With the study of adsorption in HSE06 (starting from r²SCAN's structures), we obtain for the (0001) surface of RuIr3Zn12 intermetallic (P-6m2) (remark: on one of two sides that nearly tie) a CH3 adsorption energy (HSE06) of 0.86 eV and an atomic carbon adsorption energy minus CH3 adsorption energy with the HSE06 hybrid functional of 2.96 eV.